When trigonal Rb₂PtC₂ (space group P3̄m1, trigonal) (lattice fixed to that of K₂PtC₂) is calculated with DFT (PBE) (remark: doubtful), the one-third of the trace of the high-frequency dielectric tensor is 7.258 and the direction-averaged n(0) is 2.694.
When AlN (-2.4% [112̄0] uniaxial strain) is calculated with DFT (PBE), the one-third of the trace of the high-frequency dielectric tensor is 4.510. When unstrained AlN (P63mc) is measured, the electronic permittivity is 4.6.